Relaxed structures from a DFT study of these cases:
- dicarbonyl(cyclopentadienyl)(ethyl)ruthenium adsorbed on a full inhibitor layer of butanethiol (bound by BuSH → C4H9S* + ½ H2; 6.1 per nm²) on bare Cu(111)
- the reaction RuCpEt(CO)2 → Ru(C5H5)Et(CO)* + CO* (RuCpEt(CO)2 = dicarbonyl(cyclopentadienyl)(ethyl)ruthenium) at a full inhibitor layer of butanethiol (bound by BuSH → C4H9S* + ½ H2; 6.1 per nm²) on bare Cu(111)
- the reaction [C4H9S]* + RuCpEt(CO)2 → Et* + [C4H9S]Ru(C5H5)(CO)2 (RuCpEt(CO)2 = dicarbonyl(cyclopentadienyl)(ethyl)ruthenium) at a full inhibitor layer of butanethiol (bound by BuSH → C4H9S* + ½ H2; 6.1 per nm²) on bare Cu(111)
- dicarbonyl(cyclopentadienyl)(ethyl)ruthenium adsorbed on a full inhibitor layer of butanethiol (bound by BuSH → C4H9S* + ½ H2; 6.1 per nm²), less one molecule per cell, on bare Cu(111)
- the reaction RuCpEt(CO)2 → Ru(C5H5)Et(CO)* + CO* (RuCpEt(CO)2 = dicarbonyl(cyclopentadienyl)(ethyl)ruthenium) at a full inhibitor layer of butanethiol (bound by BuSH → C4H9S* + ½ H2; 6.1 per nm²), less one molecule per cell, on bare Cu(111)
- the reaction [C4H9S]* + RuCpEt(CO)2 → Et* + [C4H9S]Ru(C5H5)(CO)2 (RuCpEt(CO)2 = dicarbonyl(cyclopentadienyl)(ethyl)ruthenium) at a full inhibitor layer of butanethiol (bound by BuSH → C4H9S* + ½ H2; 6.1 per nm²), less one molecule per cell, on bare Cu(111)

They can include metastable forms and reference structures, such as a clean host or a free molecule. Learned potentials proposed many of the starting structures, and made any amorphous part.

A slab (C45Cu108H91O2RuS9), relaxed in r2SCAN+rVV10 with the first 54 atoms held:
256
Lattice="13.0813 0 0 -6.5407 11.3288 0 0 0 32.5" pbc="T T F"
Cu 2.907 0 6
Cu 7.267 0 6
Cu 11.628 0 6
Cu 0.727 1.259 6
Cu 5.087 1.259 6
Cu 9.448 1.259 6
Cu -1.454 2.518 6
Cu 2.907 2.518 6
Cu 7.267 2.518 6
Cu 0.727 3.776 6
Cu 5.087 3.776 6
Cu 9.448 3.776 6
Cu -1.454 5.035 6
Cu 2.907 5.035 6
Cu 7.267 5.035 6
Cu -3.634 6.294 6
Cu 0.727 6.294 6
Cu 5.087 6.294 6
Cu -1.454 7.553 6
Cu 2.907 7.553 6
Cu 7.267 7.553 6
Cu -3.634 8.811 6
Cu 0.727 8.811 6
Cu 5.087 8.811 6
Cu -5.814 10.07 6
Cu -1.453 10.07 6
Cu 2.907 10.07 6
Cu 1.454 0 8.056
Cu 5.814 0 8.056
Cu 10.174 0 8.056
Cu -0.727 1.259 8.056
Cu 3.634 1.259 8.056
Cu 7.994 1.259 8.056
Cu 1.454 2.518 8.056
Cu 5.814 2.518 8.056
Cu 10.174 2.518 8.056
Cu -0.727 3.776 8.056
Cu 3.634 3.776 8.056
Cu 7.994 3.776 8.056
Cu -2.907 5.035 8.056
Cu 1.454 5.035 8.056
Cu 5.814 5.035 8.056
Cu -0.727 6.294 8.056
Cu 3.634 6.294 8.056
Cu 7.994 6.294 8.056
Cu -2.907 7.553 8.056
Cu 1.454 7.553 8.056
Cu 5.814 7.553 8.056
Cu -5.087 8.811 8.056
Cu -0.727 8.811 8.056
Cu 3.634 8.811 8.056
Cu -2.907 10.07 8.056
Cu 1.454 10.07 8.056
Cu 5.814 10.07 8.056
Cu 2.167 1.249 10.132
Cu 6.526 1.249 10.132
Cu 10.887 1.249 10.132
Cu -0.004 2.516 10.092
Cu 4.356 2.516 10.093
Cu 8.717 2.516 10.092
Cu 2.178 3.757 10.095
Cu 6.539 3.757 10.095
Cu 10.899 3.757 10.095
Cu -0.016 5.025 10.135
Cu 4.346 5.025 10.133
Cu 8.706 5.026 10.133
Cu -2.185 6.292 10.094
Cu 2.175 6.291 10.094
Cu 6.536 6.292 10.093
Cu -0.002 7.532 10.095
Cu 4.358 7.533 10.095
Cu 8.718 7.534 10.095
Cu -2.195 8.801 10.133
Cu 2.165 8.801 10.133
Cu 6.525 8.801 10.135
Cu -4.365 10.068 10.094
Cu -0.004 10.067 10.093
Cu 4.356 10.068 10.092
Cu -2.182 11.309 10.095
Cu 2.178 11.309 10.093
Cu 6.539 11.309 10.093
Cu 0.734 1.252 12.142
Cu 5.093 1.252 12.146
Cu 9.452 1.252 12.143
Cu -1.447 2.558 12.145
Cu 2.915 2.557 12.147
Cu 7.276 2.558 12.145
Cu 0.733 3.721 12.145
Cu 5.095 3.721 12.145
Cu 9.455 3.722 12.145
Cu -1.45 5.029 12.149
Cu 2.913 5.028 12.148
Cu 7.273 5.029 12.147
Cu -3.627 6.335 12.146
Cu 0.733 6.333 12.149
Cu 5.094 6.334 12.147
Cu -1.446 7.498 12.146
Cu 2.914 7.497 12.146
Cu 7.273 7.499 12.146
Cu -3.627 8.806 12.148
Cu 0.731 8.804 12.148
Cu 5.09 8.805 12.148
Cu -5.808 10.109 12.148
Cu -1.445 10.11 12.147
Cu 2.915 10.11 12.145
Cu -3.626 11.274 12.146
Cu 0.735 11.272 12.142
Cu 5.094 11.274 12.143
S 3.577 1.249 13.918
S 7.924 1.248 13.911
S 12.299 1.249 13.909
S 1.394 5.024 13.917
S 5.752 5.024 13.916
S 10.108 5.023 13.918
S -0.791 8.8 13.919
S 3.565 8.802 13.918
S 7.939 8.8 13.918
H 1.028 0.367 15.229
H 9.735 0.369 15.231
H 9.727 2.139 15.231
H 5.375 0.361 15.25
C 0.385 1.243 15.345
C 9.099 1.251 15.339
H 1.008 2.137 15.251
H 5.371 2.132 15.256
H -1.187 4.122 15.258
H 3.187 4.144 15.262
H 7.544 4.136 15.256
H -1.179 5.892 15.266
H 3.177 5.914 15.265
H 7.538 5.906 15.267
H -3.363 7.896 15.265
H 0.996 7.901 15.259
H 5.344 7.884 15.256
H -3.347 9.667 15.266
H 1.007 9.671 15.261
H 5.38 9.654 15.25
C 4.74 1.245 15.358
C -1.817 5.009 15.363
C 2.548 5.025 15.364
C 6.907 5.018 15.363
C -3.989 8.787 15.366
C 0.368 8.79 15.363
C 4.729 8.783 15.357
C -0.4 1.217 16.641
C 8.325 1.248 16.644
H 12.033 0.332 16.654
H 3.302 0.359 16.682
H 7.676 0.365 16.681
C 3.956 1.238 16.657
H -1.073 2.081 16.677
H 3.291 2.109 16.685
H 7.655 2.116 16.671
H 1.103 4.138 16.681
H 5.464 4.126 16.678
H 9.808 4.135 16.674
C -2.609 5.007 16.657
C 1.757 5.019 16.658
C 6.117 5.007 16.658
H -3.267 5.884 16.681
H 1.088 5.888 16.681
H 5.447 5.876 16.682
H -1.084 7.922 16.685
H 3.257 7.948 16.679
H 7.63 7.925 16.681
C -4.782 8.794 16.659
C -0.419 8.794 16.66
C 3.943 8.803 16.655
H -5.434 9.675 16.678
H -1.075 9.673 16.685
H 3.309 9.698 16.681
H 1.182 0.359 17.823
H 9.911 0.404 17.829
H 9.889 2.15 17.814
H 5.54 9.616 17.849
H 5.523 0.373 17.855
C 0.495 1.212 17.876
C 4.856 1.242 17.889
C 9.239 1.269 17.864
H 1.129 2.105 17.872
H 5.512 2.119 17.856
H -1.059 4.128 17.87
H 7.682 4.147 17.861
H 3.323 4.162 17.861
C -1.721 5.001 17.898
C 2.65 5.026 17.896
C 7.011 5.014 17.894
H -1.059 5.874 17.873
H 3.3 5.908 17.868
H 7.665 5.893 17.863
H -3.241 7.906 17.872
H 1.132 7.909 17.861
H 5.463 7.872 17.862
C -3.892 8.787 17.898
C 0.48 8.788 17.893
C 4.841 8.774 17.888
H -3.22 9.653 17.867
H 1.149 9.656 17.857
H 12.149 0.255 19.195
C -0.304 1.151 19.17
C 4.068 1.238 19.193
C 8.473 1.275 19.179
H 7.807 2.14 19.249
C -2.521 4.998 19.195
C 1.855 5.008 19.195
C 6.222 5.003 19.197
C -4.689 8.799 19.196
C -0.308 8.797 19.197
C 4.054 8.816 19.192
H 3.431 0.352 19.265
H 7.855 0.377 19.281
H -0.967 2.015 19.27
H 3.417 2.114 19.262
H 1.22 4.121 19.261
H 5.583 4.117 19.262
H 9.932 4.106 19.271
H -3.184 5.866 19.253
H 1.199 5.88 19.269
H 5.57 5.879 19.269
H -0.961 7.922 19.269
H 7.737 7.926 19.264
H 3.354 7.977 19.258
H -5.321 9.69 19.261
H -0.942 9.685 19.268
H 3.467 9.737 19.266
H 0.351 1.135 20.045
H 9.157 1.319 20.029
H 4.731 1.246 20.06
H -1.863 5.019 20.066
H 2.512 5.009 20.067
H 6.884 5 20.064
H -4.031 8.791 20.068
H 0.356 8.787 20.064
H 4.714 8.765 20.061
H 5.355 10.89 21.433
O -0.215 3.556 21.679
H 2.687 10.97 21.683
O 8.594 3.623 21.906
C -1.029 2.909 22.175
C 9.435 2.956 22.325
C 4.808 11.075 22.344
C 3.403 11.119 22.476
Ru 10.768 1.867 22.999
C 5.383 11.326 23.634
C 9.633 0.07 23.847
H 12.976 0.015 23.867
H 8.645 0.151 24.272
H -2.439 4.241 24.345
C 10.859 0.179 24.552
C 10.902 3.231 24.664
H -0.038 3.611 24.67
C -0.817 3.236 25.337
H 10.122 2.904 25.356
H 10.963 0.405 25.601
H -0.509 2.241 25.664
H -0.823 3.881 26.224

A slab (C45Cu108H91O2RuS9), relaxed in r2SCAN+rVV10 with the first 54 atoms held:
256
Lattice="13.0813 0 0 -6.5407 11.3288 0 0 0 32.5" pbc="T T F"
Cu 2.907 0 6
Cu 7.267 0 6
Cu 11.628 0 6
Cu 0.727 1.259 6
Cu 5.087 1.259 6
Cu 9.448 1.259 6
Cu -1.454 2.518 6
Cu 2.907 2.518 6
Cu 7.267 2.518 6
Cu 0.727 3.776 6
Cu 5.087 3.776 6
Cu 9.448 3.776 6
Cu -1.454 5.035 6
Cu 2.907 5.035 6
Cu 7.267 5.035 6
Cu -3.634 6.294 6
Cu 0.727 6.294 6
Cu 5.087 6.294 6
Cu -1.454 7.553 6
Cu 2.907 7.553 6
Cu 7.267 7.553 6
Cu -3.634 8.811 6
Cu 0.727 8.811 6
Cu 5.087 8.811 6
Cu -5.814 10.07 6
Cu -1.453 10.07 6
Cu 2.907 10.07 6
Cu 1.454 0 8.056
Cu 5.814 0 8.056
Cu 10.174 0 8.056
Cu -0.727 1.259 8.056
Cu 3.634 1.259 8.056
Cu 7.994 1.259 8.056
Cu 1.454 2.518 8.056
Cu 5.814 2.518 8.056
Cu 10.174 2.518 8.056
Cu -0.727 3.776 8.056
Cu 3.634 3.776 8.056
Cu 7.994 3.776 8.056
Cu -2.907 5.035 8.056
Cu 1.454 5.035 8.056
Cu 5.814 5.035 8.056
Cu -0.727 6.294 8.056
Cu 3.634 6.294 8.056
Cu 7.994 6.294 8.056
Cu -2.907 7.553 8.056
Cu 1.454 7.553 8.056
Cu 5.814 7.553 8.056
Cu -5.087 8.811 8.056
Cu -0.727 8.811 8.056
Cu 3.634 8.811 8.056
Cu -2.907 10.07 8.056
Cu 1.454 10.07 8.056
Cu 5.814 10.07 8.056
Cu 2.168 1.249 10.132
Cu 6.528 1.249 10.133
Cu 10.887 1.249 10.131
Cu -0.004 2.517 10.091
Cu 4.357 2.516 10.093
Cu 8.717 2.516 10.093
Cu 2.178 3.757 10.096
Cu 6.539 3.756 10.096
Cu 10.899 3.758 10.095
Cu -0.015 5.025 10.135
Cu 4.346 5.025 10.135
Cu 8.706 5.025 10.134
Cu -2.185 6.292 10.094
Cu 2.176 6.291 10.095
Cu 6.536 6.292 10.094
Cu -0.002 7.533 10.096
Cu 4.358 7.532 10.096
Cu 8.719 7.533 10.095
Cu -2.194 8.802 10.134
Cu 2.166 8.801 10.134
Cu 6.526 8.801 10.134
Cu -4.364 10.068 10.094
Cu -0.004 10.068 10.095
Cu 4.356 10.068 10.093
Cu -2.181 11.309 10.095
Cu 2.179 11.309 10.095
Cu 6.539 11.309 10.093
Cu 0.734 1.252 12.139
Cu 5.096 1.252 12.144
Cu 9.455 1.252 12.145
Cu -1.445 2.559 12.144
Cu 2.915 2.556 12.147
Cu 7.277 2.556 12.149
Cu 0.735 3.722 12.146
Cu 5.095 3.72 12.146
Cu 9.455 3.721 12.146
Cu -1.449 5.03 12.148
Cu 7.271 5.028 12.15
Cu -3.627 6.335 12.147
Cu 0.734 6.334 12.148
Cu 5.095 6.334 12.148
Cu -1.446 7.498 12.146
Cu 2.914 7.497 12.147
Cu 7.274 7.498 12.145
Cu -3.628 8.805 12.148
Cu 0.733 8.805 12.149
Cu 5.092 8.805 12.148
Cu -5.805 10.11 12.147
Cu -1.445 10.11 12.149
Cu 2.916 10.11 12.148
Cu -3.625 11.275 12.146
Cu 0.736 11.275 12.147
Cu 5.096 11.273 12.141
Cu 2.912 5.028 12.151
S 3.585 1.247 13.915
S 7.944 1.249 13.92
S 12.292 1.252 13.907
S 1.39 5.025 13.919
S 5.744 5.026 13.919
S 10.106 5.025 13.916
S -0.788 8.8 13.919
S 3.57 8.8 13.92
S 7.932 8.801 13.918
H 5.383 0.343 15.237
H 1.035 0.385 15.216
H 5.392 2.113 15.248
H 9.757 2.121 15.242
H 1.013 2.155 15.221
H 9.738 0.351 15.252
C 4.755 1.231 15.35
C 0.392 1.262 15.329
H -1.196 4.116 15.259
H 3.159 4.116 15.276
H 7.538 4.15 15.265
H -1.177 5.886 15.265
H 3.184 5.886 15.273
H 7.526 5.921 15.265
H -3.362 7.91 15.264
H 1.02 7.932 15.254
H 5.369 7.909 15.251
H -3.349 9.68 15.252
H 0.988 9.702 15.268
H 5.361 9.679 15.264
C 9.115 1.244 15.355
C -1.821 5.008 15.363
C 2.537 5.011 15.373
C 6.898 5.031 15.365
C -3.989 8.8 15.36
C 0.37 8.805 15.363
C 4.731 8.79 15.361
C -0.379 1.247 16.634
H 3.312 0.355 16.674
H 7.666 0.395 16.693
H 12.053 0.364 16.662
C 3.977 1.227 16.651
C 8.34 1.26 16.659
H -1.05 2.114 16.671
H 3.32 2.105 16.684
H 7.693 2.145 16.687
H 5.455 4.144 16.684
H 9.794 4.146 16.672
H 1.056 4.166 16.678
C -2.615 5.012 16.655
C 1.74 5.024 16.664
C 6.106 5.026 16.659
H -3.264 5.896 16.679
H 1.102 5.916 16.688
H 5.436 5.894 16.679
H -1.053 7.887 16.683
H 3.297 7.894 16.684
H 7.639 7.945 16.688
C -4.778 8.817 16.655
C -0.418 8.781 16.659
C 3.946 8.778 16.659
H -1.104 9.636 16.683
H 3.274 9.644 16.686
H -5.435 9.695 16.668
H 5.534 0.337 17.84
H 1.219 0.397 17.796
H 9.898 0.369 17.848
H 1.17 2.142 17.834
H 5.549 2.084 17.844
H 9.922 2.116 17.843
H -3.208 9.689 17.843
C 0.534 1.25 17.854
C 4.88 1.216 17.88
C 9.249 1.251 17.884
H -1.082 4.109 17.87
H 3.27 4.106 17.868
H 7.673 4.175 17.865
C -1.727 4.995 17.896
C 2.627 4.992 17.905
C 6.999 5.039 17.896
H -1.048 5.855 17.868
H 3.307 5.851 17.887
H 7.649 5.921 17.866
H -3.24 7.943 17.885
H 5.51 7.918 17.862
H 1.166 7.957 17.863
C -3.885 8.828 17.892
C 0.476 8.808 17.895
C 4.845 8.788 17.891
H 1.109 9.704 17.864
H 5.502 9.665 17.852
H 12.212 0.302 19.206
C -0.239 1.197 19.163
C 4.101 1.221 19.188
C 8.471 1.267 19.194
C -2.525 5.012 19.193
C 1.828 4.994 19.203
C 6.206 5.025 19.197
C -0.315 8.781 19.196
C 4.058 8.791 19.196
C -4.681 8.879 19.19
H -5.31 9.775 19.221
H 3.447 0.347 19.264
H 7.824 0.39 19.281
H -0.897 2.065 19.275
H 3.466 2.108 19.269
H 7.831 2.152 19.262
H 1.16 4.13 19.26
H 5.573 4.136 19.264
H 9.897 4.141 19.26
H -3.158 5.902 19.253
H 1.206 5.89 19.283
H 5.551 5.898 19.268
H -0.927 7.878 19.266
H 3.415 7.91 19.271
H 7.741 8.011 19.284
H -0.99 9.64 19.265
H 3.412 9.672 19.264
H 0.43 1.177 20.026
H 4.766 1.213 20.053
H 9.141 1.278 20.057
H -1.871 5.002 20.066
H 2.484 4.964 20.076
H 6.867 5.031 20.067
H 0.345 8.804 20.066
H 4.721 8.793 20.065
H -4.022 8.899 20.061
H 4.612 11.319 21.411
H 6.909 9.937 21.462
O -0.601 3.696 22.054
O 3.052 1.561 22.306
C 6.37 10.306 22.321
C 5.159 11.033 22.295
C -0.277 2.688 22.508
C 1.969 1.372 22.653
Ru 0.234 1.055 23.202
C 11.33 0.004 23.647
C 6.762 10.149 23.693
H 10.446 0.535 23.961
H -5.445 9.625 24.046
C 5.776 10.771 24.498
H 1.055 3.089 24.827
C 0.734 2.068 25.037
H 2.751 1.314 25.334
H -0.209 2.137 25.586
H 5.793 10.843 25.574
C 1.793 1.352 25.857
H 1.514 0.323 26.093
H 1.964 1.868 26.809

A slab (C41Cu108H82O2RuS8), relaxed in r2SCAN+rVV10 with the first 54 atoms held:
242
Lattice="13.0813 0 0 -6.5407 11.3288 0 0 0 32.5" pbc="T T F"
Cu 2.907 0 6
Cu 7.267 0 6
Cu 11.628 0 6
Cu 0.727 1.259 6
Cu 5.087 1.259 6
Cu 9.448 1.259 6
Cu -1.454 2.518 6
Cu 2.907 2.518 6
Cu 7.267 2.518 6
Cu 0.727 3.776 6
Cu 5.087 3.776 6
Cu 9.448 3.776 6
Cu -1.454 5.035 6
Cu 2.907 5.035 6
Cu 7.267 5.035 6
Cu -3.634 6.294 6
Cu 0.727 6.294 6
Cu 5.087 6.294 6
Cu -1.454 7.553 6
Cu 2.907 7.553 6
Cu 7.267 7.553 6
Cu -3.634 8.811 6
Cu 0.727 8.811 6
Cu 5.087 8.811 6
Cu -5.814 10.07 6
Cu -1.453 10.07 6
Cu 2.907 10.07 6
Cu 1.454 0 8.056
Cu 5.814 0 8.056
Cu 10.174 0 8.056
Cu -0.727 1.259 8.056
Cu 3.634 1.259 8.056
Cu 7.994 1.259 8.056
Cu 1.454 2.518 8.056
Cu 5.814 2.518 8.056
Cu 10.174 2.518 8.056
Cu -0.727 3.776 8.056
Cu 3.634 3.776 8.056
Cu 7.994 3.776 8.056
Cu -2.907 5.035 8.056
Cu 1.454 5.035 8.056
Cu 5.814 5.035 8.056
Cu -0.727 6.294 8.056
Cu 3.634 6.294 8.056
Cu 7.994 6.294 8.056
Cu -2.907 7.553 8.056
Cu 1.454 7.553 8.056
Cu 5.814 7.553 8.056
Cu -5.087 8.811 8.056
Cu -0.727 8.811 8.056
Cu 3.634 8.811 8.056
Cu -2.907 10.07 8.056
Cu 1.454 10.07 8.056
Cu 5.814 10.07 8.056
Cu 2.17 1.247 10.141
Cu 6.529 1.244 10.135
Cu 10.885 1.245 10.14
Cu -0.009 2.501 10.075
Cu 4.357 2.523 10.115
Cu 8.718 2.521 10.105
Cu 2.184 3.748 10.093
Cu 6.522 3.745 10.104
Cu 10.892 3.747 10.097
Cu -0.035 5.024 10.082
Cu 4.355 5.024 10.1
Cu 8.721 5.024 10.104
Cu -2.191 6.302 10.096
Cu 2.184 6.3 10.091
Cu 6.521 6.303 10.103
Cu -0.007 7.545 10.076
Cu 4.357 7.524 10.114
Cu 8.72 7.526 10.103
Cu -2.192 8.804 10.137
Cu 2.17 8.802 10.139
Cu 6.531 8.806 10.133
Cu -4.36 10.064 10.093
Cu 0.003 10.064 10.104
Cu 4.363 10.066 10.093
Cu -2.177 11.314 10.096
Cu 2.181 11.315 10.096
Cu 6.544 11.312 10.104
Cu 5.09 1.278 12.147
Cu -1.435 2.567 12.148
Cu 0.722 3.801 12.087
Cu -1.448 5.027 12.112
Cu 2.86 5.027 12.098
Cu 7.28 5.027 12.062
Cu 0.724 6.25 12.086
Cu -1.433 7.485 12.148
Cu -3.625 8.787 12.145
Cu 5.09 8.776 12.14
Cu -5.806 10.116 12.145
Cu 2.913 10.116 12.133
Cu -3.629 11.265 12.134
Cu 0.736 11.263 12.144
Cu 0.725 1.287 12.159
Cu 9.45 1.268 12.156
Cu 2.872 2.599 12.187
Cu 7.267 2.583 12.157
Cu 5.086 3.78 12.203
Cu 9.469 3.754 12.181
Cu -3.611 6.299 12.183
Cu 5.089 6.274 12.201
Cu 2.873 7.453 12.184
Cu 7.268 7.47 12.154
Cu 0.725 8.767 12.158
Cu -1.443 10.115 12.151
Cu 5.095 11.263 12.151
S 3.558 1.242 13.885
S 7.902 1.261 13.904
S 12.27 1.252 13.92
S -0.812 8.796 13.924
S 3.559 8.805 13.88
S 7.927 8.789 13.894
S 10.005 5.024 14.032
S 4.968 5.03 14.105
H -0.931 4.129 14.735
H 7.154 4.16 14.687
H -0.928 5.906 14.735
H 7.129 5.929 14.721
C -1.502 5.019 15.017
C 6.575 5.031 15.011
H 5.254 7.753 15.207
H -3.308 9.538 15.244
H 1.037 9.596 15.246
H 1.021 0.444 15.261
H 5.376 0.509 15.272
H 9.73 0.502 15.272
H 0.903 2.208 15.323
H 5.206 2.277 15.277
H 9.566 2.268 15.309
H -3.494 7.775 15.295
H 0.921 7.833 15.3
C 4.695 8.685 15.332
H 5.392 9.523 15.254
C 0.328 1.28 15.382
C 4.663 1.332 15.363
C 9.018 1.324 15.379
C -4.03 8.726 15.362
C 0.345 8.759 15.372
C -1.825 5.025 16.498
C 6.364 4.999 16.512
H 3.257 0.328 16.633
H 7.638 0.281 16.649
H 12.01 0.252 16.636
C 3.849 1.252 16.64
H 3.211 7.86 16.642
C 3.903 8.709 16.624
C -4.83 8.847 16.644
H -5.369 9.802 16.649
C -0.481 1.176 16.662
C 8.208 1.217 16.658
H 7.468 2.025 16.695
H 11.876 1.997 16.707
H 3.133 2.08 16.67
H -2.462 5.888 16.727
H -1.176 8.04 16.709
H 7.483 8.067 16.674
C -0.443 8.854 16.665
H 3.287 9.616 16.655
H -1.024 9.785 16.662
H 5.82 4.09 16.795
H 10.665 4.136 16.75
H 5.725 5.836 16.818
H 8.335 4.241 16.888
H 8.224 5.978 16.942
H 0.022 5.951 17.097
H 0.058 4.205 17.159
C 7.702 5.062 17.24
C -0.575 5.074 17.368
H 1.156 0.411 17.83
H 5.464 0.479 17.838
H 9.862 0.494 17.829
H 5.392 7.741 17.839
H -3.168 9.517 17.839
H 5.525 9.484 17.81
H 1.213 9.592 17.824
C 0.388 1.186 17.917
C 4.723 1.283 17.89
C 9.088 1.266 17.905
H 5.295 2.218 17.912
H 9.62 2.225 17.934
H -3.419 7.787 17.875
H 0.996 7.863 17.928
C -3.948 8.748 17.885
C 4.801 8.663 17.857
C 0.448 8.812 17.903
H 0.93 2.137 17.982
O 2.959 5.122 18.612
C 7.566 5.002 18.752
C -0.931 5.124 18.848
H 12.114 0.013 19.142
H 7.131 4.051 19.065
H 6.908 5.795 19.123
H -1.603 5.962 19.054
H 7.799 0.105 19.21
H 3.338 0.223 19.184
C -0.425 0.96 19.185
C 8.301 1.075 19.195
C 3.91 1.155 19.171
H -1.453 4.211 19.153
H 8.533 5.107 19.25
H 3.293 7.914 19.212
C 4.01 8.735 19.153
C -4.734 8.885 19.183
C -0.336 8.99 19.196
H 3.441 9.667 19.225
H -5.251 9.847 19.232
H -0.859 9.951 19.21
H 7.531 1.843 19.306
H 11.913 1.751 19.323
H 3.2 1.982 19.259
H 7.59 8.102 19.265
H -1.091 8.208 19.306
H -0.048 5.242 19.479
C 2.768 5.089 19.748
H 4.66 8.675 20.029
H 0.212 0.933 20.072
H 8.952 1.125 20.071
H 4.553 1.167 20.054
H -4.079 8.812 20.054
H 0.318 8.951 20.069
H 5.18 3.693 20.363
H 0.22 3.177 20.821
H 4.965 6.047 21.253
C 5.337 3.934 21.417
H 2.542 2.011 21.555
H 6.417 4.055 21.564
Ru 2.457 5.019 21.571
C 0.813 3.438 21.683
C 2.34 6.86 21.681
C 4.591 5.194 21.82
O 2.22 8 21.805
H 5.026 3.061 21.996
C 2.051 2.824 22.065
C 0.508 4.444 22.627
H -0.358 5.086 22.613
H 4.744 5.42 22.879
C 2.492 3.457 23.256
C 1.559 4.465 23.602
H 3.406 3.238 23.787
H 1.617 5.117 24.46
